Simulation summary

Within DFT (PBE), ordered W₀.₇₅Mo₀.₂₅Ge₀.₂₅Si₁.₇₅ (Amm2) is found to have a density of electronic states g(E) within roughly 0.4 eV on either side of the Fermi level of 0.153 states/eV per atom.

SbGaSe2Te (Cm) was studied in DFT-LDA, where its density of electronic states g(E) within roughly 0.2 eV on either side of the Fermi level equals 0.137 states/eV per atom.

ordered In₀.₂Ga₀.₈Sb (112̄0) (R3m) (6.7 Å slab) was studied in DFT (PBE), where its computed electronic band gap equals 0.18 eV.

A neutral Al monovacancy (V_Al) (site 4 of 5) in GaAl₅N₆ (P3m1) (48-atom simulation cell) was studied in DFT (PBEsol), where its mean outward relaxation of the nearest neighbours around the defect equals 0.209 Å and its maximum atomic displacement in the host lattice equals 0.242 Å.

YScAl₂Ga₂N₆ (Pmm2) was studied in DFT (PBE), where its mean bond length at the Al site for 6-fold coordination equals 2.133 Å.

A neutral O interstitial (Oᵢ) in CaHfAs₂ (R3̄m) (-0.5% biaxial strain in the (0001) plane (cubic {111}), 28-atom supercell) was studied in TPSS, where its density of electronic states g(E) within roughly 0.4 eV on either side of the Fermi level equals 0.181 states/eV per atom.

BaGeO₃ (001) (P2₁2₁2₁) (6.4 Å slab) was studied in r2SCAN meta-GGA, where its E_vac − E_CBM equals 1.22 eV.

Within r2SCAN meta-GGA, a substitutional Ga impurity at the Sn site (Ga_Sn) in SnZnSeTe (R3m) (substituted fraction x = 1/7) is found to have a density of electronic states g(E) within roughly 0.4 eV on either side of the Fermi level of 0.219 states/eV per atom.

Ag₂CuSn (100) (Pmmn) (9.4 Å slab) was studied in PET-MAD-S 1.6 (machine-learned potential), where its surface energy σ equals 0.80 J m⁻².

PbCdS2 (P4/mmm) was studied in DFT-LDA, where its density of electronic states g(E) within roughly 0.4 eV on either side of the Fermi level equals 0.147 states/eV per atom.

A neutral Mo monovacancy (V_Mo) in NbMoS₂Se₂ (P6̄m2) (24-atom simulation cell) was studied in GFN1-xTB (tight binding) (remark: doubtful: it relaxed to a cell whose proportions differ from the given one's by over 8%), where its density of electronic states g(E) within roughly 0.4 eV on either side of the Fermi level equals 0.829 states/eV per atom.

A substitutional Au impurity at the Ni site (Au_Ni) in Co₃NiSi₄ (R3) (substituted fraction x = 1/4) was studied in r2SCAN meta-GGA, where its energy of substitution equals 3.12 eV.